DFT results

| Formula | Symmetry | Theory | Remark | Result |
|---|---|---|---|---|
| Ba7 Cl2 O15 Ru4 | No. 166 | r2SCAN meta-GGA | - | reflection dip wavelength λ_dip 690 nm; reflectance at the dip 9 % |
| Ag1 S2 Se1 Sr1 Y1 | No. 63 | r2SCAN meta-GGA | - | S quadrupolar coupling constant CQ (absolute value) 8.07 MHz; highest ν_NQR(S) 4.08 MHz |
| orthorhombic Gd2Mo3O12 | - | r2SCAN meta-GGA | - | 5d orbital population per Gd atom (occupied states) 1.1; occupied Gd 5d band centre relative to the VBM -2.70 eV; 4f orbital population per Gd atom (occupied states) 7.0; occupied Gd 4f band centre relative to the VBM -2.02 eV; 4d orbital population per Mo atom (occupied states) 3.4; occupied Mo 4d band centre relative to the VBM -3.55 eV |
| Ba3Sr2Bi3 | P63/mcm | r2SCAN+rVV10 | - | shear modulus of elasticity 19.0 GPa; Young's modulus E 46.6 GPa; Poisson ratio (ν) 0.22; calculated density 6.09 g/cc; bulk modulus −V(∂P/∂V) 27.4 GPa; A^U 0.32 |
| Al1 Mn1 Ni6 | No. 123 | r2SCAN meta-GGA | - | Mn atomic magnetic moment μ(Mn) 3.51 Bohr magnetons; Al atomic magnetic moment μ(Al) -0.04 Bohr magnetons |
| AcCu2Al | R-3m | r2SCAN meta-GGA | - | L* 83; CIE 1976 a* coordinate 2; b* value 20; C* 20 |
| ScTa2C3 | Immm | r2SCAN meta-GGA | metallic, and in good metals electrons carry most of the heat | K/μ 1.30; longitudinal wave velocity 7.29 km s⁻¹; transverse elastic wave velocity vt 4.49 km s⁻¹; average sound velocity 4.96 km s⁻¹; characteristic Debye temperature Θ 656 K; κL,min 1.8 W/m·K |
| Cu2 Ga4 Pd3 | No. 12 | r2SCAN meta-GGA | - | partial DOS of Pd 4d states at EF per eV and Pd atom 0.19; partial DOS of Cu 3d states at EF per eV and Cu atom 0.11; partial DOS of Ga 4s states at EF per eV and Ga atom 0.091; partial DOS of Ga 4p states at EF per eV and Ga atom 0.32 |
| Ni1 Se3 V1 | No. 40 | r2SCAN+rVV10 | - | E_form -0.5 eV/atom |
| F8 Fe1 Pd2 | No. 12 | r2SCAN+U | - | E_form -1.8 eV/atom |
| La1 Pd6 Pt6 | No. 71 | r2SCAN meta-GGA | - | L* 82; CIE 1976 a* coordinate 2; b* value 3; C* 3 |
| Fr2 O12 Te3 Zr1 | No. 166 | r2SCAN + SOC | - | spin splitting ΔEVB 0.00 meV; valence-band spin-splitting strength αv 0.00 eV Å; conduction band spin-splitting energy 0.00 meV; conduction-band spin-splitting constant α 0.00 eV Å |
| Cd1 O4 Rb2 Sn1 | No. 82 | r2SCAN meta-GGA | - | E_form -1.6 eV/atom |
| Au1 Pd2 Zn5 | No. 139 | r2SCAN meta-GGA | - | plasma energy ħω_p 6.92 eV; √⟨v_F²⟩ 9.63 ×10⁵ m/s; ρ0λ product 10.8 ×10⁻¹⁶ Ω m²; minimum plasma frequency 6.44 eV; ħω_p (max) 7.14 eV; product of resistivity and electron mean free path along the most favourable axis 9.96 ×10⁻¹⁶ Ω m² |
| RbSb2Cl7 | P-1 | r2SCAN+rVV10 | - | hole effective mass along a direction 19° from [1−1−1] 2.7 m_0; effective mass of holes at 21° to the b-axis 7.4 m_0; effective mass of holes at 24° to the a-axis 12 m_0 |
| Dy1 In1 Ir1 | No. 189 | r2SCAN meta-GGA | - | shear modulus of elasticity 37.9 GPa; Young's modulus E 103 GPa; Poisson ratio (ν) 0.36; calculated density 12.3 g/cc; bulk modulus −V(∂P/∂V) 121 GPa; A^U 0.27 |